## SrLa6In5 (Immm, no. 71)
r2SCAN results
Bader partial charge averaged over Sr sites: 1.10 e
Bader partial charge averaged over La sites: 1.05 e
Bader partial charge averaged over In sites: -1.48 e

## TmIrSn (P-62m)
r2SCAN results
Bader partial charge averaged over Tm sites: 1.64 e
Bader partial charge averaged over Ir sites: -1.78 e
Bader partial charge averaged over Sn sites: 0.13 e

## C12H14Cl2I4N2Pb (P2_1/c, no. 14)
r2SCAN+rVV10 results
Bader partial charge averaged over N sites: -1.16 e
Bader partial charge averaged over H sites: 0.26 e
Bader partial charge averaged over Pb sites: 1.01 e
Bader partial charge averaged over C sites: 0.06 e
Bader partial charge averaged over I sites: -0.61 e
Bader partial charge averaged over Cl sites: -0.25 e

## Li4CoO4 (P-1, no. 2)
r2SCAN+U results
Bader partial charge averaged over Li sites: 0.90 e
Bader partial charge averaged over Co sites: 1.70 e
Bader partial charge averaged over O sites: -1.32 e

## La4PS3 (Pm-3m, no. 221)
r2SCAN+rVV10 results
Bader partial charge averaged over La sites: 1.62 e
Bader partial charge averaged over P sites: -1.85 e
Bader partial charge averaged over S sites: -1.54 e

## BaAuSe3 (P2_1/m, no. 11)
r2SCAN+rVV10 results
Bader partial charge averaged over Ba sites: 1.48 e
Bader partial charge averaged over Au sites: 0.02 e
Bader partial charge averaged over Se sites: -0.50 e

## Os2MnAl (Fm-3m, no. 225)
r2SCAN results
Bader partial charge averaged over Os sites: -1.52 e
Bader partial charge averaged over Mn sites: 0.82 e
Bader partial charge averaged over Al sites: 2.21 e

## Pd2Pt2Cu (R-3m, no. 166)
r2SCAN results
Bader partial charge averaged over Pd sites: 0.00 e
Bader partial charge averaged over Pt sites: -0.19 e
Bader partial charge averaged over Cu sites: 0.37 e

## LiBiS2 (R-3m, no. 166)
r2SCAN results
Bader partial charge averaged over Li sites: 0.91 e
Bader partial charge averaged over Bi sites: 1.37 e
Bader partial charge averaged over S sites: -1.14 e

## Ta4FeSi3 (I4/mcm)
r2SCAN results
Bader partial charge averaged over Ta sites: 0.82 e
Bader partial charge averaged over Fe sites: 0.13 e
Bader partial charge averaged over Si sites: -1.14 e

## SrScIn4O8 (R3m, no. 160)
r2SCAN results
Bader partial charge averaged over Sr sites: 1.59 e
Bader partial charge averaged over Sc sites: 2.11 e
Bader partial charge averaged over In sites: 1.78 e
Bader partial charge averaged over O sites: -1.35 e

## Sr2MgIr4Ga3 (P-4m2, no. 115)
r2SCAN results
Bader partial charge averaged over Sr sites: 1.40 e
Bader partial charge averaged over Mg sites: 1.54 e
Bader partial charge averaged over Ir sites: -1.39 e
Bader partial charge averaged over Ga sites: 0.41 e

## SrAu2 (Imma)
r2SCAN results
Bader partial charge averaged over Sr sites: 1.45 e
Bader partial charge averaged over Au sites: -0.73 e

## Sr3Au4Ge4 (Immm, no. 71)
r2SCAN results
Bader partial charge averaged over Sr sites: 1.44 e
Bader partial charge averaged over Au sites: -0.87 e
Bader partial charge averaged over Ge sites: -0.21 e

## Sc2Ti2CSb2 (I4/mmm)
r2SCAN results
Bader partial charge averaged over Sc sites: 1.51 e
Bader partial charge averaged over Ti sites: 1.33 e
Bader partial charge averaged over C sites: -2.17 e
Bader partial charge averaged over Sb sites: -1.75 e

## SrFeC (P4/nmm, no. 129)
r2SCAN+rVV10 results
Bader partial charge averaged over Sr sites: 1.02 e
Bader partial charge averaged over Fe sites: 0.63 e
Bader partial charge averaged over C sites: -1.46 e

## La2Ni9Al16 (Immm, no. 71)
r2SCAN results
Bader partial charge averaged over La sites: 1.40 e
Bader partial charge averaged over Ni sites: -2.83 e
Bader partial charge averaged over Al sites: 1.42 e

## K3Ce3PaS8 (R-3m)
r2SCAN+rVV10 results
Bader partial charge averaged over K sites: 0.82 e
Bader partial charge averaged over Ce sites: 1.89 e
Bader partial charge averaged over Pa sites: 2.23 e
Bader partial charge averaged over S sites: -1.29 e

## Zr3Fe (C2/m, no. 12)
r2SCAN results
Bader partial charge averaged over Zr sites: 0.64 e
Bader partial charge averaged over Fe sites: -1.92 e

## FeTaSe2 (P2_1/c, no. 14)
r2SCAN+rVV10 results
Bader partial charge averaged over Fe sites: 0.27 e
Bader partial charge averaged over Ta sites: 1.32 e
Bader partial charge averaged over Se sites: -0.80 e

## Pd6GaSb (P4/mmm, no. 123)
r2SCAN results
Bader partial charge averaged over Pd sites: -0.23 e
Bader partial charge averaged over Ga sites: 0.67 e
Bader partial charge averaged over Sb sites: 0.70 e

## BaTm2O4 (Pnma, no. 62)
r2SCAN results
Bader partial charge averaged over Ba sites: 1.51 e
Bader partial charge averaged over Tm sites: 2.16 e
Bader partial charge averaged over O sites: -1.46 e

## LaNiGa (Pnma, no. 62)
r2SCAN results
Bader partial charge averaged over La sites: 1.23 e
Bader partial charge averaged over Ni sites: -0.77 e
Bader partial charge averaged over Ga sites: -0.45 e

## PdAu2Zn6 (C2/m)
r2SCAN results
Bader partial charge averaged over Pd sites: -0.67 e
Bader partial charge averaged over Au sites: -0.68 e
Bader partial charge averaged over Zn sites: 0.34 e